## orthorhombic B4N3P (#38), C replacing P, 1 in 8
HSE06 results
calculated largest energy gap near the Fermi level: 1.145 eV
calculated HOMO-LUMO gap: 0.000 eV

## monoclinic Ga2S3, I replacing S (site 2 of 3), 1 in 18
HSE06 results
calculated largest energy gap near the Fermi level: 2.171 eV
calculated HOMO-LUMO gap: 0.000 eV
experiment: undoped Ga2S3 (Cc): band gap 2.8 eV

## rhombohedral In7GaP4As4 (#160)
r2SCAN+D3(BJ) results
calculated largest energy gap near the Fermi level: 0.348 eV
calculated HOMO-LUMO gap: 0.348 eV

## tetragonal ScGe2TaO8 (#119)
DD-PBE0 results
calculated largest energy gap near the Fermi level: 6.168 eV
calculated HOMO-LUMO gap: 6.168 eV

## SrTeO3 (P21/c), S substituting for O (site 3 of 3), 1 in 24
AM05 results
calculated largest energy gap near the Fermi level: 3.412 eV
calculated HOMO-LUMO gap: 3.412 eV

## rhombohedral Ga2AlAs3 (#146)
HSE06 results
calculated largest energy gap near the Fermi level: 1.513 eV
calculated HOMO-LUMO gap: 1.513 eV

## orthorhombic Mg3Cd3Zn2O8 (#38), neutral antisite Mg on the Cd sublattice (site 1 of 2), 32-atom cell
HSE06 results
calculated largest energy gap near the Fermi level: 1.998 eV
calculated HOMO-LUMO gap: 1.998 eV

## Ti5Pt5Ge2Si3 (Imm2), Hf substituting for Ti (site 1 of 3), 20% Hf
GW (G0W0 from PBEsol) results
calculated largest energy gap near the Fermi level: 1.387 eV
calculated HOMO-LUMO gap: 1.387 eV

## hexagonal Na3Ca3InP4 (#186), Sn replacing In, 1 in 4
PBEsol results
calculated largest energy gap near the Fermi level: 0.732 eV
calculated HOMO-LUMO gap: 0.000 eV

## orthorhombic Sr2Bi2O7 (#74), Sb replacing Bi (site 1 of 2), 1 in 8
AM05 results
calculated largest energy gap near the Fermi level: 0.305 eV
calculated HOMO-LUMO gap: 0.305 eV

## CaGeO3 perovskite (#62), K replacing Ca, 25% K
RS-DDH results
remark: doubtful: the moment doesn't fit the electron count, so bands are partly filled on this k-mesh
calculated largest energy gap near the Fermi level: 2.531 eV
calculated HOMO-LUMO gap: 0.000 eV
net magnetic moment of the simulation cell (spin only): 0.500 μB
largest on-site spin moment: 0.062 μB

## monoclinic NaNiSO4F (#15)
HSE06 results
remark: not the ground state
calculated largest energy gap near the Fermi level: 5.369 eV
calculated HOMO-LUMO gap: 5.369 eV
largest on-site spin moment: 1.786 μB